First-principles data

Brittle cleavage along a (10-10) sheet of Si solutes occupying Al lattice sites in aluminium nitride (AlN) (P63mc, No. 186) (hexagonal wurtzite, silicon sheet concentration 1.62 atoms per nm² or 1 for every 4 primitive 2D cells, uncharged cell, split between atomic planes spaced 1.79 Å, each surface exposing both Al and N) was studied in PBEsol on rescaled r2SCAN geometries (remark: not checked against measurements; may depend on the slab's thickness), where its change in the relaxed work of separation per Si atom (its segregation energy from the crystal to the new surface, negative if it embrittles) equals -2.17 eV, its relative change in the relaxed work of separation (from the pure crystal's) equals -11.9 % and its relaxed work of separation (both faces together) equals 4.13 J/m².